Calculated properties

At the r²SCAN+D3(BJ) level, AlBiO3 [C2/m] (-1% biaxial strain in the (001) plane) shows a CBM effective mass of 0.73 m_0.
At the DFT (PBEsol) level, cesium gold hydride (Cs₂AuH₅) [I4mm] ((001)-plane biaxial strain: -3%, cell clamped out of plane) shows a CBM effective mass of 0.66 m_0.
According to DFT (PBEsol), magnesium oxide (MgO) [Pm-3m] (at 4 GPa) has a CBM effective mass of 0.29 m_0.
At the DFT (r2SCAN) level, a nanosheet of InSiTe₃ (strained +1.5% along both in-plane axes) shows a CBM effective mass of 0.35 m_0.
According to DFT (r2SCAN), barium indate (Ba₂In₂O₅) [P2₁/c] has a CBM effective mass of 0.43 m_0.
At the HSE06+D3 level, carbon disulfide (CS₂) [P4₂/mnm] shows a CBM effective mass of 1.54 m_0.
According to GAM, Ag₂ZnSiO₄ [C2/m] has a CBM effective mass of 0.32 m_0.
According to vdW-DF-C09, magnesium mercury zinc telluride (MgHgZnTe₃) [Imm2] (under +5.4% shear between [010] and [001]) has a CBM effective mass of 0.07 m_0.